DFT results

Formula, Case, Theory, Harmonic frequency calculated in the 64-atom host supercell with one k-point [cm-1]
diamond cubic Si, "Ga–C defect pair (Ga_{Si}–C_{i}), charge -1, Cs symmetry, local vibrational mode: the highest of 3", HSE06 at r2SCAN's lattice, 1099